Formula; Space group; Theory; Shear modulus G [GPa]; E-modulus [GPa]
SrLa22ThOTe47; P1; DFT-r2SCAN; 26; 67